{"compound": "corundum (alumina)", "system": "Cr-for-Al substitution (Cr_Al), charge -1, spin 2, about C1 symmetry, nucleus: Al with 6 O at 1.86 to 1.99 Å, 3.46 Å from the atom with the most spin", "method": "r²SCAN on HSE06 geometries", "remark": "the isotropic part lacks core polarization", "²⁷Al Fermi contact coupling A_iso [MHz]": 3.13, "axial part b of the aluminum-27 hyperfine interaction (A∥ = A_iso + 2b) [MHz]": 0.59}
{"compound": "unsupported (111) nanosheet comprising 6 cationic layers of m-HfO₂ (P21/c)", "system": "Al-doped in the first subsurface cation layer, 2 Al on Hf sites and 1 oxygen vacancy per 49 Å², unpassivated", "method": "r²SCAN on r²SCAN+rVV10 geometries", "remark": "not checked against measurements", "Al incorporation energy with corundum as the source and monoclinic HfO₂ as the sink [eV per Al]": 1.065, "change in vacuum-level discontinuity on dopant incorporation (surface near the dopants minus remote surface) [eV]": -0.18}
{"compound": "diamond cubic silicon", "system": "Te-Pt pair (Te_Si–Pt_Si), charge +1, spin 1/2, about Cs symmetry, nucleus: Si with 4 Si at 2.35 to 2.37 Å, 5.97 Å from the atom with the most spin, mean of 2 alike", "method": "PBEsol on HSE06 geometries", "remark": "the isotropic part lacks core polarization", "²⁹Si Fermi contact term [MHz]": -14.5, "²⁹Si dipolar hyperfine coupling T (A∥ = a_iso + 2T) [MHz]": -2.29}
{"compound": "O₃ on the (0001) surface of ruthenium precovered with 4.9 C₂H₅ species per nm²", "system": "periodic surface cell of 1.02 square nanometres", "method": "rev-vdW-DF2", "remark": "includes a transfer of charge that depends on the cell, and is probably overstated; an adsorbed state may be short-lived; only a state on top of the layer, and a chemisorbed one may have been missed; it may split as it lands; the layer has a lower arrangement that the search missed; the search may have missed a lower arrangement of the layer", "sum of net atomic Bader charges over the adsorbate [e]": -0.66, "ΔΦ_ads [eV]": 1.03, "largest harmonic frequency of the adsorbed species [cm-1]": 971}
{"compound": "monoclinic hafnium oxide", "system": "F-Ba pair (F_O–Ba_Hf), charge 0, spin 1/2, on the O site with 3 Hf at a mean 2.08 Å, about C1 symmetry, nucleus: O with 3 Hf at 2.00 to 2.88 Å, 1 O at 2.04 Å and 1 Ba at 2.45 Å, 2.04 Å from the atom with the most spin", "method": "r²SCAN on HSE06 geometries", "remark": "this charge is never the stable one; in a test radical the isotropic part was over 25% off the all-electron value", "isotropic ¹⁷O HFCC [MHz]": -85.3, "electron–nuclear dipolar coupling constant T for ¹⁷O (A∥ = A_iso + 2T) [MHz]": -71.2}
{"compound": "bimolecular gas-phase exchange MoO₂Cl₂ + SiF₄ → MoO₂ClF + SiClF₃", "method": "transition-state theory with Eckart tunneling on r²SCAN-D4//ωB97X-D3(BJ)", "remark": "not checked against measurements", "log10 of the bimolecular rate constant in cm³/(molecule·s) at 100 °C (high-pressure limit)": -28.9, "log10 of the bimolecular rate constant in cm³/(molecule·s) at 200 °C (high-pressure limit)": -25.9, "log10 of the bimolecular rate constant in cm³/(molecule·s) at 300 °C (high-pressure limit)": -23.9, "log10 of the bimolecular rate constant in cm³/(molecule·s) at 400 °C (high-pressure limit)": -22.5}
{"compound": "β-Si₃N₄(0001) (6.0 NH₂/nm², 6.0 NH/nm²)", "system": "N atom (in C4H13N2Si; bonded to 2 C and Si) of the adsorbed product of the step N-SiH2(NEt2)* + NH2 → N-SiH(NH2)(NEt2)* + H (earlier: SiH2(NEt2)2 binds at N-H and loses NEt2 as HNEt2), adsorption density 0.67 nm⁻²", "method": "r²SCAN ΔSCF on r²SCAN+rVV10 geometries", "remark": "its lab check passed, but had no case like this; the product may have lower forms", "E_B(N 1s) (adsorbate-free surface E_vac = 0, calibrated to one experimental line) [eV]": 402.50, "binding energy offset of the nitrogen 1s photoemission peak from the substrate's own peak [eV]": 2.08, "N 1s CLS in the initial-state approximation, relative to the substrate peak [eV]": 1.36, "final-state component of the N 1s CLS (referenced to the substrate line) [eV]": 0.72}
{"compound": "substitutional Hf on the Mo site with an adjacent H adatom in freestanding single-layer 2H-MoTe₂", "method": "HSE06", "remark": "the same atoms are lower as another defect; not checked against measurements", "binding energy E_b for neutral pair from neutral constituents (energy cost of separating the pair) [eV]": 1.13}
{"compound": "an O vacancy in amorphous Ga-Sn-Zn oxide (Ga:Sn:Zn = 1:2:4)", "system": "mean over 3 sites with 1 Sn + 3 Zn around the O site", "method": "HSE06", "remark": "a learned potential made the glass; probably too shallow; leaves out levels buried in the valence band; some of its traps are shallow in r2SCAN, and may ionise in a larger cell", "filled Kohn-Sham defect level relative to the conduction band minimum, charge 0 [eV]": -1.14}
{"compound": "orthorhombic antipolar ZrO₂ (space group No. 61, Pbca) containing cerium on 6.25% of its cation sites", "system": "epitaxially strained to the (001) plane of the polar phase at +3% biaxial strain, in its own lowest-energy orientation, single Zr₃₀Ce₂O₆₄ SQS", "method": "PBEsol", "remark": "not checked against measurements", "smallest of the three pseudocubic lattice parameters [Å]": 4.921, "middle pseudocubic lattice parameter [Å]": 5.229, "largest of the three pseudocubic cell lengths [Å]": 5.432}
{"compound": "Sb at the Σ5 (310)[001] symmetric tilt grain boundary in bcc Mo", "system": "one solute atom per 0.78 nm²", "method": "PBEsol", "remark": "only its sign in r2SCAN was checked against measurements", "Rice-Wang change in work of separation per solute atom, solute at its most stable site on either fracture surface (negative if embrittling) [eV]": -2.44}
{"compound": "tetragonal tin monoxide", "system": "H-Y pair (Hᵢ–Y_Sn), net charge 0 e", "method": "r2SCAN", "remark": "such values missed their lab check, which had only other elements", "Sn 3d ΔBE (initial state, defective minus perfect crystal, 4-atom average at 3.1 Å from the defect center) [eV]": 0.05, "initial-state Sn 3d core-level binding energy shift relative to the pristine crystal for an atom 4.1 Å from the defect center [eV]": 0.02, "initial-state Sn 3d core-level binding energy shift relative to the pristine crystal for an atom 4.2 Å from the defect center [eV]": 0.04}
{"compound": "4H-SiC", "space_group": "P63mc", "system": "Ba on C's site, 4H polytype, hexagonal (h) C site, charge +2, 2 unpaired electrons, no free-carrier scattering, 1e20 defects/cm³", "method": "HSE06 (partly with r²SCAN force constants) + T-matrix and Boltzmann transport", "remark": "the same calculation in r2SCAN missed its lab check on dopants that give free carriers; the defect's scattering is probably a little low; leaves out scattering by the defect's spin or reorientation; from a small supercell, whose images affect the defect strongly", "mean defect-induced phonon scattering rate at 2 THz [ns⁻¹]": 8.1, "mean defect-induced phonon scattering rate at 3 THz [ns⁻¹]": 660, "mean defect-induced phonon scattering rate at 4 THz [ns⁻¹]": 38, "mean defect-induced phonon scattering rate at 6 THz [ns⁻¹]": 44, "mean defect-induced phonon scattering rate at 8 THz [ns⁻¹]": 130, "mean defect-induced phonon scattering rate at 12 THz [ns⁻¹]": 190}
{"compound": "aqueous cleavage of the Si-O bond of Si(OH)₂-O in the ring Si(OH)₂O(SiH₂O)₃ (a cluster model of SiO₂) by HF", "system": "associative alternative to the lowest reaction path identified, at 1 M etchant with 3 more explicit waters", "method": "LC-ωPBE-D3(BJ)/SMD//B3LYP-D4", "remark": "this method missed its lab check", "effective activation Gibbs energy at 25 °C (maximum rise above the lowest preceding minimum, reactants included) [kJ/mol]": 56.8}
{"compound": "a-In-Ga-O (cation ratio In:Ga = 1:5)", "system": "Ga atom (bonded to 4 O; 2.70 Å from the defect) at interstitial H (charge +1; as a hydroxyl; nearest metals Ga at 2.4 Å, In at 2.6 Å, Ga at 2.7 Å, Ga at 2.9 Å and Ga at 3.0 Å)", "method": "LAK on r²SCAN geometries", "remark": "such values missed their lab check; a learned potential made the glass", "NQCC C_Q for Ga-71 [MHz]": 14.3}
{"compound": "gas-phase formation of WO(NH₂)₄ and HF from WO(NH₂)₃F and NH₃ by protonolysis", "method": "ωB97M-V//ωB97X-D3(BJ)", "κ_Eck at 100 °C for the highest-lying TS": 1, "κ_Eck at 200 °C for the highest-lying TS": 1, "κ_Eck at 300 °C for the highest-lying TS": 1, "κ_Eck at 400 °C for the highest-lying TS": 1}
{"compound": "single Ti_Si substitution 5.1 Å below the Si-terminated (021) surface of C49-TiSi₂", "system": "a<c<b cell choice", "method": "r²SCAN+rVV10 on rescaled rev-vdW-DF2 geometries", "remark": "the same calculation in rev-vdW-DF2 missed its lab check on pure metals; the real surface would probably be partly covered by its own adatoms", "Ti-for-Si substitution energy vs. solid titanium and silicon [eV]": 1.27}
{"compound": "HfZrO4", "space_group": "Pc", "system": "C on O's site next to Y on Zr's site, polar orthorhombic phase, Hf and Zr in alternate (001) planes, charge 0, spin 1/2, on the O site with 2 Hf and 1 Zr at a mean 2.11 Å, about C1 symmetry, nucleus: Hf with 6 O at 2.09 to 2.38 Å and 1 C at 2.21 Å, 2.21 Å from the atom with the most spin", "method": "PBEsol on HSE06 geometries", "remark": "this charge is never the stable one", "Voronoi spin population of the atom [electrons]": 0.070}
{"compound": "cobalt aluminide (CoAl)", "space_group": "No. 221", "system": "P at an interstitial site (Pᵢ), alternative low-energy site, P coordinated by 3 Co and 2 Al, 1.03 Å from the nearest ideal Co position, with host Co displaced off-lattice", "method": "r2SCAN", "remark": "run without spin, though r2SCAN would give the crystal moments; rough, from a coarse k-mesh", "trace of the relaxation volume tensor [Å3]": 23.6}
{"compound": "Mo((CH3)3CN)(N(CH3)2)2 adsorbed on Si-terminated Mo5Si3(110)", "method": "rev-vdW-DF2", "remark": "this method missed its lab check", "formation energy (reference phases: Mo(s), CH₄(g), NH₃(g), H₂(g)) [eV]": 5.15}
{"compound": "arsenic triselenide (As₂Se₃)", "space_group": "No. 12", "system": "Pt at an interstitial site (Ptᵢ)", "method": "DD-RSH-CAM", "minimum Pt–As interatomic distance in charge state +2 [Å]": 2.32, "minimum Pt–As interatomic distance in charge state 0 [Å]": 2.38, "minimum Pt–Se interatomic distance in charge state -2 [Å]": 2.42}
{"compound": "α-cristobalite SiO₂(101) with a single-silanol density of 4.9 nm⁻²", "system": "loss peak (mostly the O-H stretch of weakly hydrogen-bonded OH bonded to Si) in the infrared difference spectrum (after less before, reacting groups only, field normal to the surface, 20 cm-1 line width) of the step O-H* + HfCp(NMe2)3 → O-Hf(NMe2)3* + CpH, slab model with a cell area of 1.6 nm²", "method": "r²SCAN+rVV10", "remark": "not checked against measurements; the product may have lower forms", "infrared (IR) absorption intensity lost per simulation cell, as for one line of the same height [km/mol]": 17}
{"compound": "Ga₂O₃ with an amorphous structure", "system": "Ga atom (bonded to 5 O; 3.68 Å from the defect) at an O vacancy holding two H (charge 0; as two H on metals; the missing O was bonded to 3 Ga; nearest metals Ga at 1.8 Å, Ga at 1.9 Å, Ga at 2.0 Å, Ga at 2.8 Å and Ga at 3.2 Å)", "method": "r2SCAN", "remark": "such values missed their lab check; a learned potential made the glass", "NQCC C_Q for Ga-71 [MHz]": 20.4, "asymmetry parameter η of the electric field gradient tensor": 0.52}
{"compound": "polar tetragonal (P4mm) PbZr₀.₅Ti₀.₅O₃(001) slab between the (001) faces of two short-circuited silver electrodes", "system": "16 cation planes thick, ending in (Zr,Ti)O2 below and PbO above, ordered alloy, fcc Ag strained to fit the film, single domain, polarized toward the top interface, planes counted from the interface that the polarization points away from", "method": "r²SCAN+rVV10", "remark": "not checked against measurements", "average cation Bader charge in cation layer 7 [e]": 2.46, "average cation Bader charge in cation layer 8 [e]": 1.40, "average cation Bader charge in cation layer 9 [e]": 2.46, "average cation Bader charge in cation layer 10 [e]": 1.40, "average cation Bader charge in cation layer 11 [e]": 2.46, "average cation Bader charge in cation layer 12 [e]": 1.40}